Calculated properties

monoclinic Ni3RuTi4Si4 (Pm, No. 6), Sb-on-Si substitution (Sb(Si)) (site 4 of 4), 1 out of 8; SOGGA (remark: doubtful: it includes the strain energy of another functional's geometry); substitutional energy 1.26 eV
rhombohedral Sn2Ge2STe3 (R3m, No. 160), Sb-on-Sn substitution (Sb(Sn)) (3-fold site), 1 out of 8; MS0 (remark: doubtful: it includes the strain energy of another functional's geometry); substitutional energy 1.15 eV
tetragonal Sn3AlIr4La2 (P-4m2, No. 115), Ge-on-Al substitution (Ge(Al)), 1 out of 4; HSE06 hybrid DFT; substitutional energy 0.30 eV
trigonal CuTa2S4 (P3m1, No. 156), Br-on-S substitution (Br(S)) (site 4 of 4), 1 out of 16; r2SCAN+D3(BJ); substitutional energy 1.13 eV
SrMgIrGe2 (I-4m2), Si substituting for Ge, 1 in 10; PET-OMAD-S (machine-learned potential); substitutional energy -0.09 eV
rhombohedral ordered In0.5Ga0.5P (R-3m, No. 166), Hg-on-In substitution (Hg(In)), 1 out of 8; r2SCAN+D3(BJ); substitutional energy 0.84 eV
tetragonal GaMgBa (P4/nmm, No. 129), Cd-on-Ga substitution (Cd(Ga)), 1 out of 8; DFT (PBEsol); substitutional energy 0.27 eV
rhombohedral HfPbO3 (R3c, No. 161), Ag-on-Pb substitution (Ag(Pb)), 1 out of 6; HSE06 hybrid DFT; substitutional energy 3.24 eV
BaSrGe3 (C2/c), Bi substituting for Ge (site 2 of 3), 1 in 18; PET-OMat-S (machine-learned potential); substitutional energy 0.19 eV
SrLa2SnO6 (R-3), Ba substituting for Sr, 1 in 4; MACE-MPA-0 (machine-learned potential); substitutional energy 0.89 eV
tetragonal Ga2RuV5 (P-4m2, No. 115), Fe-on-vanadium substitution (Fe(V)) (site 1 of 2), 1 out of 20; vdW-DF2; substitutional energy 0.22 eV
AlB2-type TiB2 (P6/mmm, No. 191), Al-on-Ti substitution (Al(Ti)), 1 out of 8; PET-MAD-S 1.6 (machine-learned potential); substitutional energy 3.62 eV
tetragonal InCuAuPt (I-4m2, No. 119), Mn-on-Pt substitution (Mn(Pt)), 1 out of 8; DFT (PBEsol); substitutional energy 1.19 eV
kesterite ZnCu2GeS4 (I-4, No. 82), Ga-on-Zn substitution (Ga(Zn)), 1 out of 4; DFT-LDA (remark: doubtful: it includes the strain energy of another functional's geometry); substitutional energy 0.69 eV
monoclinic Zn2CdMg3S6 (Cm, No. 8), Al-on-Mg substitution (Al(Mg)) (site 1 of 3), 1 out of 9; r2SCAN+D3(BJ); substitutional energy 2.55 eV
trigonal Cu4Sr3As4 (P-3m1, No. 164), La-on-Sr substitution (La(Sr)) (site 2 of 2), 1 out of 9; PET-OMat-S (machine-learned potential); substitutional energy -0.84 eV
Nb3CrFe8 (Cm), Co substituting for Fe (site 1 of 4), 1 in 24; PET-OMat-S (machine-learned potential); substitutional energy -0.02 eV
trigonal GaIn5P5As (P3m1, No. 156), C-on-P substitution (C(P)) (site 4 of 5), 1 out of 20; r2SCAN+rVV10; substitutional energy 3.18 eV
orthorhombic Ga6N3P2As (C222, No. 21), Si-on-P substitution (Si(P)), 1 out of 4; r2SCAN+D4 (remark: doubtful: it includes the strain energy of another functional's geometry); substitutional energy 2.40 eV
orthorhombic Ga5Ag2Mg (Pbam, No. 55), Zn-on-Ga substitution (Zn(Ga)) (site 2 of 3), 1 out of 20; r2SCAN meta-GGA (remark: doubtful: it includes the strain energy of another functional's geometry); substitutional energy -0.11 eV
triclinic Mo2VS4 (P-1, No. 2), Ta-on-vanadium substitution (Ta(V)), 1 out of 4; MACE-MPA-0 (machine-learned potential); substitutional energy 0.32 eV
CdZn3Se4 (Amm2), Br substituting for Se (next to 2 Cd and 2 Zn), 1 in 16; r2SCAN meta-GGA; substitutional energy 1.28 eV
cubic Rb2SeCl6 (Fm-3m, No. 225), W-on-Se substitution (W(Se)), 1 out of 4; N12 (remark: doubtful: it includes the strain energy of another functional's geometry); substitutional energy -1.79 eV
Cu2CdSnTe4 (I-42m), Pt substituting for Cd, 1 in 4; r2SCAN+SOC (remark: doubtful: it includes the strain energy of another functional's geometry); substitutional energy 1.26 eV
orthorhombic TiHf4C2N3 (Immm, No. 71), Cl-on-C substitution (Cl(C)), 1 out of 6; r2SCAN meta-GGA; substitutional energy 2.84 eV
PtCu3 (Pm-3m), Be substituting for Pt, 1 in 8; DFT (PBEsol); substitutional energy 0.39 eV
orthorhombic ReMo3Se8 (Imm2, No. 44), As-on-Se substitution (As(Se)) (site 4 of 4), 1 out of 16; HSE06+D3(BJ) (remark: doubtful: it includes the strain energy of another functional's geometry); substitutional energy -0.02 eV
tetragonal RbCsTe (P4/nmm, No. 129), Sb-on-Te substitution (Sb(Te)), 1 out of 8; r2SCAN+D4 (remark: doubtful: the run may have ended in a false, metastable or unconverged electronic or spin state); substitutional energy 2.75 eV
triclinic ordered GaAs0.5Sb0.5 (P1, No. 1), Sn-on-As substitution (Sn(As)) (site 2 of 2), 1 out of 8; DFT-LDA; substitutional energy 1.03 eV
Y3Co3In (Cmcm), Sn substituting for In, 1 in 6; PET-OMat-S (machine-learned potential); substitutional energy -0.54 eV
tetragonal RhVTa2 (P42/mmc, No. 131), Sc-on-Ta substitution (Sc(Ta)), 1 out of 16; DFT (PBEsol); substitutional energy 0.31 eV
cubic Ni3Si (Pm-3m, No. 221), Cr-on-Si substitution (Cr(Si)), 1 out of 8; PET-OMat-S (machine-learned potential); substitutional energy 1.90 eV